DFT results

When the (11-20) surface of CsPtF6 in R-3m (8.0 Å film) is calculated with HSEsol+SOC, the calculated band gap is 0.00 eV. We ran DFT (PBEsol) on Ta5W3 in R32 and found that its calculated band gap is 0.00 eV. When Pd2SrSi2 (100) in I4/mmm (10.7 Å film) is calculated with r2SCAN+SOC, the calculated band gap is 0.00 eV. When ordered Bi2Si0.5Ge0.5O5 in Cm is calculated with r2SCAN meta-GGA, the calculated band gap is 3.15 eV.